Simulation summary

1. cubic yttrium oxide in Ia-3, yttrium-site germanium adjacent to oxygen-site fluorine, charge -1, spin 1/2, on the Y site with 6 O at a mean 2.28 Å, about C1 symmetry: r²SCAN on HSE06 geometries total fluorine spin population 0.00 electrons, total germanium spin population 0.53 electrons, total oxygen spin population 0.30 electrons, total yttrium spin population 0.17 electrons
2. gallium nitride (GaN), fluorine interstitial adjacent to gallium-site scandium, charge 0, spin 1/2, about Cs symmetry: HSE06 (remark: this charge is never the stable one) total fluorine spin population 0.07 electrons, total gallium spin population -0.01 electrons, total nitrogen spin population 0.94 electrons, total scandium spin population 0.00 electrons
3. ferroelectric orthorhombic hafnium oxide, hafnium-site lanthanum adjacent to oxygen-site fluorine, charge -1, spin 1/2, on the O site with 3 Hf at a mean 2.10 Å, about C1 symmetry: r²SCAN on HSE06 geometries (remark: this charge is never the stable one; the electron may be partly the host's own) total fluorine spin population 0.01 electrons, total hafnium spin population 0.63 electrons, total lanthanum spin population 0.00 electrons, total oxygen spin population 0.36 electrons
4. bixbyite indium oxide in Ia-3, fluorine interstitial adjacent to indium-site molybdenum, charge 0, spin 1, on the In site with 6 O at a mean 2.19 Å, about C1 symmetry: HSE06 total fluorine spin population 0.03 electrons, total indium spin population 0.06 electrons, total molybdenum spin population 1.65 electrons, total oxygen spin population 0.26 electrons